Crystal & Case & Functional & Remark & Result \\
\hline
BaTiO$_3$ with the perovskite structure & (111) film at -2% biaxial strain, space group R3m & r²SCAN+rVV10 & not checked against measurements & average Ba bond length 2.799 Å; shortest Ba–X bond (X = any bonded atom) 2.774 Å; Ba effective coordination number 11.9; maximum Ba displacement from the ideal position 0.08 Å; average Ti bond length 1.954 Å; shortest Ti–X bond (X = any bonded atom) 1.886 Å \\
perovskite-phase BaTiO$_3$ with Al occupying 1 of the Ti sites and F occupying 1 of the O sites in 8 formula units & lowest arrangement found, stress-free, space group Cm & r²SCAN+rVV10 & not checked against measurements & average Ba bond length 2.819 Å; shortest Ba–X bond (X = any bonded atom) 2.754 Å; Ba effective coordination number 11.9; maximum Ba displacement from the ideal position 0.12 Å; average Ti bond length 1.956 Å; shortest Ti–X bond (X = any bonded atom) 1.821 Å \\
BaSnO$_3$ with the perovskite structure & (111) film at +2% biaxial strain, space group R-3m & r²SCAN+rVV10 & not checked against measurements; functionals give different space groups & average Ba bond length 2.940 Å; shortest Ba–X bond (X = any bonded atom) 2.911 Å; Ba effective coordination number 12.0; maximum Ba displacement from the ideal position 0.00 Å; average Sn bond length 2.080 Å; shortest Sn–X bond (X = any bonded atom) 2.080 Å \\
Ba$_2$ZrO$_4$ member of the Ruddlesden-Popper homologous series & stress-free, space group I4/mmm & r²SCAN+rVV10 & not checked against measurements; functionals give different space groups & average Ba bond length 2.865 Å; shortest Ba–X bond (X = any bonded atom) 2.619 Å; Ba effective coordination number 8.6; maximum Ba displacement from the ideal position 0.07 Å; average Zr bond length 2.099 Å; shortest Zr–X bond (X = any bonded atom) 2.091 Å \\
perovskite-phase BaTiO$_3$ with 1 calcium substituted for titanium and 1 oxygen vacancy for every 8 formula units & lowest arrangement found, stress-free, space group P1 & r²SCAN+rVV10 & not checked against measurements; a lower form of the perovskite cell exists; functionals give different space groups & average Ba bond length 2.853 Å; shortest Ba–X bond (X = any bonded atom) 2.645 Å; Ba effective coordination number 10.9; maximum Ba displacement from the ideal position 0.16 Å; average Ti bond length 1.906 Å; shortest Ti–X bond (X = any bonded atom) 1.799 Å \\
perovskite-phase BaTiO$_3$ with Y occupying 1 of the Ti sites and F occupying 1 of the O sites in 8 formula units & lowest arrangement found, stress-free, space group P1 & r²SCAN+rVV10 & not checked against measurements & average Ba bond length 2.869 Å; shortest Ba–X bond (X = any bonded atom) 2.763 Å; Ba effective coordination number 11.8; maximum Ba displacement from the ideal position 0.15 Å; average Ti bond length 1.919 Å; shortest Ti–X bond (X = any bonded atom) 1.814 Å \\